Calculated properties

Q: What does PBEsol ΔSCF on r2SCAN+rVV10 geometries give for a surface Hf atom (bonded to 3 O and 4 F, and to F of the adsorbate; 2.2 Å below the adsorbate-free surface's top heavy atom) beside intact adsorbed hexafluorobutadiene on monoclinic HfO$_{2}$(-111) fluorinated to 18.3 F atoms/nm² (coverage 0.76 per nm²) (remark: its lab check passed, but had no case like this; the surface is metastable, as it has a lower form; less sure, as electrons probably drifted into a level that the hole pulls down; less sure for a transition metal in a compound)?
A: The Hf 4f7/2 BE shift from the substrate signal is 0.99 eV.